Calculated properties

Hf2Mo2TiO10 [R3m] by CHGNet 0.3.0 (machine-learned potential) (remark: without LO-TO splitting) -> highest Γ-point phonon frequency 596 cm^-1
Sn3ZrO [Pm-3m] by MACE-MPA-0 (machine-learned potential) (remark: without LO-TO splitting) -> highest Γ-point phonon frequency 245 cm^-1
B4P3As [R3m] by GFN1-xTB (tight binding) (remark: without LO-TO splitting) -> highest Γ-point phonon frequency 774 cm^-1
Zr2Co2Au [Immm] by EAM (force field) (remark: doubtful: it relaxed to a cell whose proportions differ from the given one's by over 8%; without LO-TO splitting) -> highest Γ-point phonon frequency 283 cm^-1
Ba2FeNbO6 [#225] by MACE-MPA-0 (machine-learned potential) (remark: without LO-TO splitting) -> highest Γ-point phonon frequency 728 cm^-1
PuSe [#221] by BLYP (remark: without LO-TO splitting) -> highest Γ-point phonon frequency 82 cm^-1
ordered GeS0.5Se1.5 [#8] by rVV10 (remark: without LO-TO splitting) -> highest Γ-point phonon frequency 374 cm^-1
Sr2Co2CuO5 [Amm2] by PET-OMat-S (machine-learned potential) (remark: without LO-TO splitting) -> highest Γ-point phonon frequency 540 cm^-1
RbClF6 [#166] by SevenNet-0 (machine-learned potential) (remark: doubtful: it relaxed to a cell whose proportions differ from the given one's by over 8%; without LO-TO splitting) -> highest Γ-point phonon frequency 536 cm^-1
LuBiO4 [P21/c] by MACE-MPA-0 (machine-learned potential) (remark: without LO-TO splitting) -> highest Γ-point phonon frequency 615 cm^-1
CaScAl4 [#51] by SevenNet-l3i5 (machine-learned potential) (remark: without LO-TO splitting) -> highest Γ-point phonon frequency 359 cm^-1
Mg4ZrNbFe2Rh8 [#139] by PET-OMat-S (machine-learned potential) (remark: without LO-TO splitting) -> highest Γ-point phonon frequency 346 cm^-1
CrFe2Cu [#139] by r²SCAN (remark: doubtful; without LO-TO splitting) -> highest Γ-point phonon frequency 284 cm^-1
C14H12N2O4 [#2] by rVV10 (remark: without LO-TO splitting) -> highest Γ-point phonon frequency 3147 cm^-1
hcp Lu, ε_[11-20] = -0.75%, uniaxial by GGA-PBEsol (remark: without LO-TO splitting) -> highest Γ-point phonon frequency 126 cm^-1
Nb3V2W3 [Immm] by PET-MAD-S 1.6 (machine-learned potential) (remark: without LO-TO splitting) -> highest Γ-point phonon frequency 260 cm^-1